Simulation summary

compound & space group & functional & result \\
\hline
ScZrGe4 & Amm2 & r²SCAN & mean atoms-in-molecules (AIM) basin volume for Sc 11.2 Å^3; mean atoms-in-molecules (AIM) basin volume for Zr 14.6 Å^3; mean atoms-in-molecules (AIM) basin volume for Ge 21.0 Å^3 \\
Hf₂Zr₃Zn & P4/mmm, tetragonal & r²SCAN & mean atoms-in-molecules (AIM) basin volume for Hf 23.7 Å^3; mean atoms-in-molecules (AIM) basin volume for Zr 19.8 Å^3; mean atoms-in-molecules (AIM) basin volume for Zn 21.0 Å^3 \\
CdSbAsO6 & P-31c & r²SCAN & mean atoms-in-molecules (AIM) basin volume for Cd 14.5 Å^3; mean atoms-in-molecules (AIM) basin volume for Sb 9.1 Å^3; mean atoms-in-molecules (AIM) basin volume for As 5.9 Å^3; mean atoms-in-molecules (AIM) basin volume for O 13.0 Å^3 \\
Pd₄Au₃Zn₂ & C2/m, monoclinic & r²SCAN & mean atoms-in-molecules (AIM) basin volume for Pd 15.8 Å^3; mean atoms-in-molecules (AIM) basin volume for Au 17.8 Å^3; mean atoms-in-molecules (AIM) basin volume for Zn 11.4 Å^3 \\
Y2CoPtAl4 & Amm2 & r²SCAN & mean atoms-in-molecules (AIM) basin volume for Y 16.0 Å^3; mean atoms-in-molecules (AIM) basin volume for Co 28.2 Å^3; mean atoms-in-molecules (AIM) basin volume for Pt 35.6 Å^3; mean atoms-in-molecules (AIM) basin volume for Al 13.0 Å^3 \\
C40H24F4N2O8Ru2 & P-1 & r2SCAN+rVV10 & mean atoms-in-molecules (AIM) basin volume for N 13.3 Å^3; mean atoms-in-molecules (AIM) basin volume for H 6.5 Å^3; mean atoms-in-molecules (AIM) basin volume for Ru 13.0 Å^3; mean atoms-in-molecules (AIM) basin volume for C 10.3 Å^3; mean atoms-in-molecules (AIM) basin volume for O 14.8 Å^3; mean atoms-in-molecules (AIM) basin volume for F 16.0 Å^3 \\
C₇H₃NF₂ & P1̄, triclinic & r2SCAN+rVV10 & mean atoms-in-molecules (AIM) basin volume for C 9.8 Å^3; mean atoms-in-molecules (AIM) basin volume for H 5.9 Å^3; mean atoms-in-molecules (AIM) basin volume for N 22.2 Å^3; mean atoms-in-molecules (AIM) basin volume for F 15.4 Å^3 \\
C₁₆H₁₇ClN₂O₄ & P1̄, triclinic & r2SCAN+rVV10 & mean atoms-in-molecules (AIM) basin volume for C 9.0 Å^3; mean atoms-in-molecules (AIM) basin volume for H 6.4 Å^3; mean atoms-in-molecules (AIM) basin volume for O 15.9 Å^3; mean atoms-in-molecules (AIM) basin volume for N 11.9 Å^3; mean atoms-in-molecules (AIM) basin volume for Cl 29.1 Å^3 \\
GaTiI₄ & C2/m, monoclinic & r2SCAN+U+rVV10 & mean atoms-in-molecules (AIM) basin volume for Ga 21.9 Å^3; mean atoms-in-molecules (AIM) basin volume for Ti 12.1 Å^3; mean atoms-in-molecules (AIM) basin volume for I 45.0 Å^3 \\
ZrPd₆Pt & P4/mmm, tetragonal & r²SCAN & mean atoms-in-molecules (AIM) basin volume for Zr 12.2 Å^3; mean atoms-in-molecules (AIM) basin volume for Pd 15.7 Å^3; mean atoms-in-molecules (AIM) basin volume for Pt 17.5 Å^3 \\
BiSnSe & R3m, rhombohedral & r2SCAN+rVV10 & mean atoms-in-molecules (AIM) basin volume for Bi 34.5 Å^3; mean atoms-in-molecules (AIM) basin volume for Sn 27.0 Å^3; mean atoms-in-molecules (AIM) basin volume for Se 31.8 Å^3 \\
C₁₆H₈Cl₃Cu₂N₄S₄Se₄ & P1̄, triclinic & r2SCAN+rVV10 & mean atoms-in-molecules (AIM) basin volume for Cu 13.6 Å^3; mean atoms-in-molecules (AIM) basin volume for C 10.2 Å^3; mean atoms-in-molecules (AIM) basin volume for N 14.1 Å^3; mean atoms-in-molecules (AIM) basin volume for H 6.3 Å^3; mean atoms-in-molecules (AIM) basin volume for Se 25.8 Å^3; mean atoms-in-molecules (AIM) basin volume for S 22.4 Å^3 \\
TlAg(BF4)2 & R-3 & r²SCAN & mean atoms-in-molecules (AIM) basin volume for Tl 28.4 Å^3; mean atoms-in-molecules (AIM) basin volume for Ag 20.6 Å^3; mean atoms-in-molecules (AIM) basin volume for B 1.0 Å^3; mean atoms-in-molecules (AIM) basin volume for F 15.1 Å^3 \\
ScAuGa & Pnma, orthorhombic & r²SCAN & mean atoms-in-molecules (AIM) basin volume for Sc 11.5 Å^3; mean atoms-in-molecules (AIM) basin volume for Au 26.8 Å^3; mean atoms-in-molecules (AIM) basin volume for Ga 16.6 Å^3 \\
RbLaSnS₄ & P2₁/m, monoclinic & r2SCAN+rVV10 & mean atoms-in-molecules (AIM) basin volume for Rb 28.7 Å^3; mean atoms-in-molecules (AIM) basin volume for La 21.5 Å^3; mean atoms-in-molecules (AIM) basin volume for Sn 17.3 Å^3; mean atoms-in-molecules (AIM) basin volume for S 33.7 Å^3 \\
YPdSn & P6̄2m, hexagonal & r²SCAN & mean atoms-in-molecules (AIM) basin volume for Y 15.8 Å^3; mean atoms-in-molecules (AIM) basin volume for Pd 24.4 Å^3; mean atoms-in-molecules (AIM) basin volume for Sn 25.0 Å^3 \\
HfTaPt₄ & C2/m, monoclinic & r²SCAN & mean atoms-in-molecules (AIM) basin volume for Hf 11.8 Å^3; mean atoms-in-molecules (AIM) basin volume for Ta 12.0 Å^3; mean atoms-in-molecules (AIM) basin volume for Pt 19.0 Å^3 \\
RuRh6Pd & P4/mmm & r²SCAN & mean atoms-in-molecules (AIM) basin volume for Ru 13.3 Å^3; mean atoms-in-molecules (AIM) basin volume for Rh 13.9 Å^3; mean atoms-in-molecules (AIM) basin volume for Pd 14.1 Å^3 \\
C12H12CuN10O6 & P-1 & r2SCAN+rVV10 & mean atoms-in-molecules (AIM) basin volume for Cu 9.9 Å^3; mean atoms-in-molecules (AIM) basin volume for C 9.7 Å^3; mean atoms-in-molecules (AIM) basin volume for O 15.0 Å^3; mean atoms-in-molecules (AIM) basin volume for N 11.2 Å^3; mean atoms-in-molecules (AIM) basin volume for H 5.7 Å^3 \\
BiPd₃O₆ & Cmmm, orthorhombic & r²SCAN & mean atoms-in-molecules (AIM) basin volume for Bi 16.6 Å^3; mean atoms-in-molecules (AIM) basin volume for Pd 13.8 Å^3; mean atoms-in-molecules (AIM) basin volume for O 11.0 Å^3 \\
Y₆C₂NS₃ & C2/m, monoclinic & r²SCAN & mean atoms-in-molecules (AIM) basin volume for Y 14.2 Å^3; mean atoms-in-molecules (AIM) basin volume for C 20.6 Å^3; mean atoms-in-molecules (AIM) basin volume for N 18.1 Å^3; mean atoms-in-molecules (AIM) basin volume for S 26.0 Å^3 \\
ZrPd₁₄In & P4/mmm, tetragonal & r²SCAN & mean atoms-in-molecules (AIM) basin volume for Zr 12.1 Å^3; mean atoms-in-molecules (AIM) basin volume for Pd 15.8 Å^3; mean atoms-in-molecules (AIM) basin volume for In 14.1 Å^3 \\
ordered K₀.₂₅Li₀.₇₅BO₂ & R3̄, rhombohedral & r²SCAN & mean atoms-in-molecules (AIM) basin volume for K 19.1 Å^3; mean atoms-in-molecules (AIM) basin volume for Li 3.2 Å^3; mean atoms-in-molecules (AIM) basin volume for B 1.4 Å^3; mean atoms-in-molecules (AIM) basin volume for O 15.6 Å^3 \\
aluminum vanadate & P1̄, triclinic & r²SCAN & mean atoms-in-molecules (AIM) basin volume for Al 3.3 Å^3; mean atoms-in-molecules (AIM) basin volume for V 7.4 Å^3; mean atoms-in-molecules (AIM) basin volume for O 15.0 Å^3 \\